LAK on r²SCAN geometries run on amorphous indium gallium zinc oxide with an atomic ratio of In:Ga:Zn = 2:3:1, O atom (bonded to 2 In and 1 Ga; 2.79 Å from the defect) at an O vacancy holding one H (charge -1; as H on metal; the missing O was bonded to 1 In, 1 Ga and 2 Zn; nearest metals Zn at 1.8 Å, Zn at 1.9 Å, Ga at 2.1 Å, In at 2.4 Å and In at 3.4 Å) (remark: such values missed their lab check; a learned potential made the glass; metals trap two of the electrons, and in HSE06 such forms are almost never as stable as charge +1) finished: electric quadrupole coupling constant C_Q of the O-17 nucleus = 5.56 MHz
PBEsol on r²SCAN geometries run on K atom inserted into amorphous MoN, atom relaxed after insertion at the largest voids, unweighted mean over sites (remark: the same calculation in r2SCAN missed its lab check; a learned potential made the glass; other atoms move most in some hops; the glass settled further at some sites; an estimate, as the glass settled further at some sites; single hops understate the barrier to diffusion) finished: solution energy at the saddle point of the lowest-barrier hop, relative to bulk K = 3.70 eV
PBE0-D3(BJ)/SMD//B3LYP-D4 with no outer waters run on the aqueous conversion of [Cr(C6H6O7)(H2O)4]⁺ (octahedral, quartet, ligand bound by 1 alcohol O and 1 carboxyl O, protonated at carboxyl O ×2) to [Cr(C6H6O7)(H2O)3]⁺ (octahedral, quartet, ligand bound by 1 alcohol OH and 2 carboxyl O, protonated at carboxyl O and coordinated alcohol O), balanced by liquid water; ligand, in any protonation state: citrate (remark: not checked against measurements) finished: standard ΔG at 25 °C = -14.0 kJ/mol
PBEsol on HSE06 geometries run on monoclinic ZrO2 (space group P21/c), Sc on Zr's site next to Ta on Zr's site, charge +1, spin 1/2, about C1 symmetry, nucleus: O with 3 Zr at 2.06 to 2.16 Å, 2.73 Å from the atom with the most spin finished: isotropic ¹⁷O HFCC = -2.94 MHz, ¹⁷O dipolar hyperfine coupling T (A∥ = a_iso + 2T) = -9.35 MHz, net spin within the atom's Voronoi cell = 0.059 electrons
TASK run on O-deficient site (V_O) with added S close to the a-HfO2/a-SiO2 interface, z = 0.3 Å into amorphous HfO2, with z = 0 at interface 1 (remark: one site in one model; the glass itself may hold the carrier; the same calculation in HSE06 missed its lab check) finished: thermodynamic charge-state transition energy (0/-1) measured from the valence band top of amorphous HfO2 = 4.89 eV, thermodynamic charge-state transition energy (-1/-2) measured from the valence band top of amorphous HfO2 = 5.18 eV
RPBE on rescaled r²SCAN geometries run on ZrAl3 (space group I4/mmm), ZrAl3 prototype, tI16 (remark: not checked against measurements) finished: bulk Sharvin conductance per unit area in the [110] direction at 300 K = 0.422 ×10¹⁵ S/m²
HSE06 run on monoclinic HfO2, defect pair of substitutional Ti on the Hf site and substitutional Zr on the Hf site, charge +1, spin 1/2, about C1 symmetry, nucleus: Zr with 7 O at 2.03 to 2.24 Å, part of the defect, 2.24 Å from the atom with the most spin (remark: hardly checked against measurements for such a metal; the isotropic part is numerically unsure by about 3 MHz; the isotropic part lacks core polarization) finished: ⁹¹Zr isotropic hyperfine coupling constant = 8.06 MHz
rev-vdW-DF2//r²SCAN+rVV10 run on Ge(100)-(2×1), with one OH and one H on each dimer, and every OH on the same side of the row, etch step (*Ge)2(*GeH)Ge(OH) + HF(g) + HF(g) → (*Ge)2GeF(OH) + *GeH2 + HF(g) (HF breaking the Ge-Ge dimer bond, with a second HF as the proton's relay), at the Ge that starts bonded to O at 1.80, Ge at 2.44, Ge at 2.45 and Ge at 2.51 Å, whose 2.51 Å bond breaks, 1.28 nm² cell (remark: not checked against measurements) finished: total binding energy of the two coadsorbed reactants relative to the free molecules and surface (negative if bound) = -1.63 eV, E_rxn (non-interacting products minus non-interacting reactants) = -0.46 eV, reaction energy from separated reactants to adsorbed products = -0.85 eV, energy required to desorb the volatile reaction product = 0.39 eV
rev-vdW-DF2 run on the reaction HCOOH* → COOH* + H* on Ru(0001) precovered with 2.5 acac per nm², 1.59 nm² cell, acac: acetylacetonate (remark: this method missed its lab check on clean surfaces' barriers; the saddle is mainly another motion than the bond's breaking; the clean surface's cell may differ in width) finished: coverage-induced shift of the transition-state energy from its clean-surface value, both relative to the gas phase = 0.16 eV
r²SCAN ΔSCF on r²SCAN+rVV10 geometries run on α-cristobalite SiO2(101) with 4.9 single silanols per nm², Ga atom (bonded to 3 Cl, and to O of the surface) of intact adsorbed Ga2Cl6, coverage 0.61 per nm² (remark: its lab check passed, but had no case like this; partly dissociated, with a bond stretched by over 18%; its calibration, in a metal, may not carry over) finished: Ga 2p3/2 core ionization energy (relative to the vacuum level of the surface with no adsorbate, calibrated using one experimental peak) = 1125.14 eV
r2SCAN run on amorphous In-Zn mixed oxide with a molar In-to-Zn ratio of 1:1, O atom (bonded to 4 In; 1.70 Å from the defect) at interstitial H (charge +1; as a hydroxyl; nearest metals Zn at 2.2 Å, In at 2.6 Å, In at 2.7 Å, In at 2.7 Å and In at 2.9 Å) (remark: not checked against measurements; a learned potential made the glass; without the cell's charged background, about 0.2 eV higher per unit of positive charge; with the core hole its sign may differ) finished: O 1s binding energy shift in the initial-state approximation, relative to the O mean in the pristine film = -0.04 eV, change in the atom's initial-state O 1s binding energy on introducing the defect = 0.13 eV
r²SCAN+rVV10 run on As DB with one Al, one Ga and one In back bond near the Al2O3/As-terminated In0.5Ga0.5As(001) interface, 1.1 Å into the In0.5Ga0.5As from interface 1, the upper As-terminated (001) face of In0.5Ga0.5As against Al2O3, total charge 0, reaction: As-H + H′2 → As-H′ + HH′ (remark: one path at one site in one model; an end point may not be fully relaxed; more than one step, with one saddle converged; not checked against measurements) finished: forward energy barrier = 0.71 eV